First-principles data

ordered Mg0.25Zn0.75O (space group P3m1), -1% uniaxial strain along [0001] by PBEsol → energy relative to the unstrained cell 0.512 meV/atom, uniaxial stress, positive in tension -1.267 GPa
ordered Sn0.25Ge0.625Si0.125 (space group P3m1), +1.2% shear strain between [0001] and [11-20] by GFN1-xTB (tight binding) → energy relative to the unstrained cell 0.247 meV/atom, shear stress 0.255 GPa
C6Si5V (space group P-4m2), +0.75% uniaxial strain along [001] by PET-OMAD-S (machine-learned potential) → energy relative to the unstrained cell 0.513 meV/atom, uniaxial stress, positive in tension 2.045 GPa
Cd2SeTe2Zn (space group P3m1), -0.8% biaxial strain in the (10-10) plane by Stillinger-Weber (force field) → energy relative to the unstrained cell 1.012 meV/atom, mean in-plane stress, positive in tension -0.686 GPa
MgO6Zn5 (space group P-4m2), +1.5% uniaxial strain along [100], other dimensions held by PET-OMAD-S (machine-learned potential) → energy relative to the unstrained cell 1.733 meV/atom, uniaxial stress, positive in tension 3.094 GPa
Tl2Ga2SeTe3 (space group Fmm2), -0.75% uniaxial strain along [100] by PBEsol → energy relative to the unstrained cell 0.350 meV/atom, uniaxial stress, positive in tension -0.487 GPa
Hg4Se3Te3Zn2 (space group Pm), +1% biaxial strain in the (100) plane by Stillinger-Weber (force field) → energy relative to the unstrained cell 1.354 meV/atom, mean in-plane stress, positive in tension 0.763 GPa
holmium arsenide (space group Fm-3m), -3% biaxial strain in the (110) plane by PET-OMat-S (machine-learned potential) (remark: not the ground state) → energy relative to the unstrained cell 22.87 meV/atom, mean in-plane stress, positive in tension -5.261 GPa
silver chromium disulfide (space group R3m), +1.5% uniaxial strain along [1-100] by SevenNet-0 (machine-learned potential) → energy relative to the unstrained cell 0.805 meV/atom, uniaxial stress, positive in tension 0.933 GPa
N3Ti2Zr (space group P-3m1), -1.5% uniaxial strain along [0001] by PET-OMAD-S (machine-learned potential) → energy relative to the unstrained cell 1.897 meV/atom, uniaxial stress, positive in tension -3.873 GPa
FeMg3S8 (space group R-3), -4.5% biaxial strain in the (11-20) plane, other dimensions held by PET-OMat-S (machine-learned potential) → energy relative to the unstrained cell 46.10 meV/atom, mean in-plane stress, positive in tension -10.42 GPa
PbSeSnTe (space group P21/m), +2.4% biaxial strain in the (100) plane by PET-OMAD-S (machine-learned potential) → energy relative to the unstrained cell 7.705 meV/atom, mean in-plane stress, positive in tension 1.537 GPa
CoFe2O4 (space group Fd-3m), -1% biaxial strain in the (001) plane by PET-OMat-S (machine-learned potential) → energy relative to the unstrained cell 1.308 meV/atom, mean in-plane stress, positive in tension -1.813 GPa
AlGaInSb3 (space group Imm2), +1% uniaxial strain along [001], other dimensions held by PET-MAD-S 1.6 (machine-learned potential) → energy relative to the unstrained cell 0.686 meV/atom, uniaxial stress, positive in tension 0.686 GPa
ZnSnO3 (space group R32), -1.2% biaxial strain in the (0001) plane by rigid-ion Morse (force field) → energy relative to the unstrained cell 3.238 meV/atom, mean in-plane stress, positive in tension -3.947 GPa
Al2As2GaP (space group Cm), -2.25% biaxial strain in the (001) plane by GFN1-xTB (tight binding) → energy relative to the unstrained cell 7.991 meV/atom, mean in-plane stress, positive in tension -2.638 GPa
fcc copper, +3% uniaxial strain along [111], other dimensions held by GFN1-xTB (tight binding) → energy relative to the unstrained cell 3.694 meV/atom, uniaxial stress, positive in tension 2.579 GPa
BST50 (space group R3m), -3% biaxial strain in the (0001) plane, other dimensions held by rigid-ion Morse (force field) (remark: doubtful) → energy relative to the unstrained cell 31.65 meV/atom, mean in-plane stress, positive in tension -14.63 GPa
ordered Ga0.5Al0.5N (space group P3m1), +1.6% biaxial strain in the (0001) plane by r2SCAN → energy relative to the unstrained cell 7.732 meV/atom, mean in-plane stress, positive in tension 7.139 GPa
marcasite FeTe2 (space group Pnnm), +1% uniaxial strain along [010] by PBE → energy relative to the unstrained cell 1.367 meV/atom, uniaxial stress, positive in tension 2.035 GPa
wurtzite AlN (space group P63mc), -3% uniaxial strain along [11-20] by SevenNet-l3i5 (machine-learned potential) → energy relative to the unstrained cell 9.584 meV/atom, uniaxial stress, positive in tension -9.830 GPa
AgAuNi2 (space group Pmm2), -3% uniaxial strain along [100], other dimensions held by EAM (force field) → energy relative to the unstrained cell 8.453 meV/atom, uniaxial stress, positive in tension -6.521 GPa
hexagonal Gd2O3 (space group P-3m1), +1% biaxial strain in the (0001) plane by LDA (VWN) (remark: doubtful: it includes the strain energy of another functional's geometry) → energy relative to the unstrained cell 6.453 meV/atom
Pb2Sn2S3Se (space group Pm), +1.5% shear strain between [010] and [100] by PBE → energy relative to the unstrained cell 0.420 meV/atom, shear stress 0.242 GPa